| crystal | system | method | remark | result |
|---|---|---|---|---|
| hydrogen-passivated silicon (111) surface | reaction GeH3SiH3(g) + H* → GeH3* + SiH4(g) (exchange with a surface group; the molecule's Ge atom gives one of its own H atoms to the leaving group, and takes the surface's) at a surface Si atom, 1.15 nm² cell | HSE06-D3(BJ)//r2SCAN+rVV10 with a CCSD(T) cluster correction | not checked against measurements | adsorption energy before reaction (negative if bound) -0.31 eV; reaction energy (from the separated reactants to the separated products) -0.42 eV; reaction energy (from the separated reactants to the adsorbed products, before desorption) -0.63 eV; desorption energy of the gaseous product 0.21 eV |
| Ge(100)-(2×1), with one OH and one H on each dimer, and every OH on the same side of the row | etch step (*Ge)2(*GeH)Ge(OH) + HCl(g) → (*Ge)2(*GeH)GeCl + H2O(g) (HCl replacing OH), at the Ge that starts bonded to O at 1.80, Ge at 2.44, Ge at 2.45 and Ge at 2.52 Å, whose 1.80 Å bond breaks, 1.28 nm² cell | HSE06-D3(BJ)//r2SCAN+rVV10 with a ωB97M-V cluster correction | not checked against measurements; a proton is already shared or passed in the adsorbed state | adsorption energy before reaction (negative if bound) -0.69 eV |
| α-quartz SiO₂(0001) carrying 9.7 F per nm² | etch step (*O)2SiF2 + Cl(g) → (*O)SiClF2 + *O• (Cl• breaking the Si-O back bond, from the Si side), 1.44 nm² cell | rev-vdW-DF2//r2SCAN+rVV10 | not checked against measurements; without the halogen atom's spin-orbit coupling | adsorption energy before reaction (negative if bound) -0.14 eV; reaction energy (from the separated reactants to the product) 1.06 eV |